Simulation summary

interstitial F at the Σ7 (321)[-111] symmetric tilt grain boundary in CsCl-type NiAl, most stable site, one solute atom per 0.92 nm² by r2SCAN => Voronoi cell volume of the F solute 13.4 Å³